Calculations on the band of the bend of OH bonded to Hf (mixed with the Hf-O stretch of OH bonded to Hf; torsion of OH bonded to Si; the lower in wavenumber of 2 such; one mode per cell) at the reacting site before the step O-HfCl(OH)2* + H2O → O-Hf(OH)3* + HCl (earlier: HfCl4 binds at O-H and loses Cl as HCl, then H2O replaces the grafted group's Cl with OH, releasing HCl (twice)) on α-cristobalite SiO₂(101) slab bearing 4.9 single silanols (≡Si-OH) per square nanometer of surface (A_cell = 1.6 nm²) with GGA-PBEsol (remark: not checked against measurements) yield an IR band intensity per simulation cell (electric field along the surface normal) of 1.5 km/mol.